Simulation summary

Q: What does r²SCAN+rVV10 give for the (11-20) surface of HgInAsSe [R3m]?
A: The ionisation energy is 5.38 eV.

Task: estimate the r²SCAN+rVV10 result for the (311) surface of ytterbium dodecaboride (YbB12) [Fm-3m].
Answer: surface formation energy 3.09 J/m²